First-principles data

Task: estimate the r²SCAN result for mode I cleavage on (110) in tetragonal barium titanium oxide in P4mm, no. 99 (tetragonal perovskite, cut through one atomic plane with its atoms divided between the two faces, O-terminated on both) (remark: in r2SCAN the structure is unstable, or nearly so, even before it's strained; this cut was chosen for its relaxed work, and a flat one may break fewer bonds).
Answer: decohesion energy without relaxation at a separation of 0.15 Å beyond the equilibrium interplanar spacing 0.131 J m⁻², decohesion energy without relaxation at a separation of 0.3 Å beyond the equilibrium interplanar spacing 0.443 J m⁻², decohesion energy without relaxation at a separation of 0.45 Å beyond the equilibrium interplanar spacing 0.845 J m⁻², decohesion energy without relaxation at a separation of 0.55 Å beyond the equilibrium interplanar spacing 1.132 J m⁻², decohesion energy without relaxation at a separation of 0.6 Å beyond the equilibrium interplanar spacing 1.277 J m⁻² and decohesion energy without relaxation at a separation of 0.8 Å beyond the equilibrium interplanar spacing 1.837 J m⁻²

Q: What does r²SCAN give for mode I cleavage on (100) in cubic PdCu<sub>3</sub> in Pm-3m, no. 221 (AuCu₃-type structure, d = 1.84 Å at the cleavage plane, terminations Cu and Cu–Pd)?
A: The decohesion energy without relaxation at a separation of 1.4 Å beyond the equilibrium interplanar spacing is 2.520 J m⁻², the decohesion energy without relaxation at a separation of 1.9 Å beyond the equilibrium interplanar spacing is 3.016 J m⁻², the decohesion energy without relaxation at a separation of 2.6 Å beyond the equilibrium interplanar spacing is 3.343 J m⁻², the decohesion energy without relaxation at a separation of 3.6 Å beyond the equilibrium interplanar spacing is 3.491 J m⁻² and the energy per unit area to pull the two halves far apart without relaxation is 3.531 J m⁻².

Q: What does r²SCAN give for brittle cleavage along a (111) sheet of Ga solutes occupying Si lattice sites in cubic cobalt disilicide in Fm-3m, no. 225 (CaF2-type structure, Ga areal density 2.05 nm⁻² or 1 per 4 in-plane primitive cells, neutral supercell, cut between layers spaced 1.53 Å, Si outermost on both faces)?
A: The energy per unit area to pull the two halves far apart without relaxation is 3.348 J m⁻².

Q: What does r²SCAN give for cleavage on the (01-12) plane of Y in P63/mmc (cut between atomic planes 1.42 Å apart) (remark: a lower, probably false magnetic state was set aside)?
A: The decohesion energy without relaxation at a separation of 0.15 Å beyond the equilibrium interplanar spacing is 0.025 J m⁻², the decohesion energy without relaxation at a separation of 0.3 Å beyond the equilibrium interplanar spacing is 0.093 J m⁻², the decohesion energy without relaxation at a separation of 0.45 Å beyond the equilibrium interplanar spacing is 0.189 J m⁻², the decohesion energy without relaxation at a separation of 0.6 Å beyond the equilibrium interplanar spacing is 0.305 J m⁻², the decohesion energy without relaxation at a separation of 0.8 Å beyond the equilibrium interplanar spacing is 0.475 J m⁻² and the decohesion energy without relaxation at a separation of 1 Å beyond the equilibrium interplanar spacing is 0.651 J m⁻².

Q: What does r²SCAN give for brittle cleavage along a (111) sheet of Ta solutes occupying Ir lattice sites in cubic iridium in Fm-3m, no. 225 (Ta coverage 3.91 atoms nm⁻² or 1 per 4 primitive 1×1 cells, no net cell charge, cleavage through a 2.22 Å interlayer gap)?
A: The decohesion energy without relaxation at a separation of 0.25 Å beyond the equilibrium interplanar spacing is 0.567 J m⁻², the decohesion energy without relaxation at a separation of 0.45 Å beyond the equilibrium interplanar spacing is 1.399 J m⁻², the decohesion energy without relaxation at a separation of 0.65 Å beyond the equilibrium interplanar spacing is 2.249 J m⁻², the decohesion energy without relaxation at a separation of 0.9 Å beyond the equilibrium interplanar spacing is 3.162 J m⁻², the decohesion energy without relaxation at a separation of 1.4 Å beyond the equilibrium interplanar spacing is 4.366 J m⁻² and the decohesion energy without relaxation at a separation of 2.2 Å beyond the equilibrium interplanar spacing is 5.128 J m⁻².

Task: estimate the r²SCAN result for brittle cleavage along a (10-10) sheet of Te solutes occupying N lattice sites in hexagonal aluminium nitride in P6<sub>3</sub>mc, no. 186 (wurtzite, 1.62 Te atoms/nm² (1 per 4 primitive surface cells), charge-neutral supercell, cleaved across an interlayer spacing of 1.79 Å, both faces terminated by Al and N).
Answer: energy per unit area to pull the two halves far apart without relaxation 4.710 J m⁻²

Task: estimate the r²SCAN result for mode I cleavage on (100) in cubic boron monophosphide in F-43m, no. 216 (cleavage between adjacent P and B planes spaced 1.13 Å apart).
Answer: decohesion energy without relaxation at a separation of 1.4 Å beyond the equilibrium interplanar spacing 6.621 J m⁻², decohesion energy without relaxation at a separation of 1.9 Å beyond the equilibrium interplanar spacing 7.313 J m⁻², decohesion energy without relaxation at a separation of 2.6 Å beyond the equilibrium interplanar spacing 7.607 J m⁻² and decohesion energy without relaxation at a separation of 3.6 Å beyond the equilibrium interplanar spacing 7.736 J m⁻²